DFT results

With DD-RSH-CAM, we obtain for Nb(Sb) in monoclinic BiSbTe3 in P2/m, No. 10 (chemically ordered alloy) a distance from the Nb atom to its nearest neighbour, Te (charge +2) of 2.75 Å, a displacement of the Nb atom from the lattice site (charge +2) of 0.11 Å, a distance from the Nb atom to its nearest neighbour, Te (charge +1) of 2.82 Å, a displacement of the Nb atom from the lattice site (charge +1) of 0.14 Å, a distance from the Nb atom to its nearest neighbour, Te (charge 0) of 2.85 Å and a displacement of the Nb atom from the lattice site (charge 0) of 0.14 Å.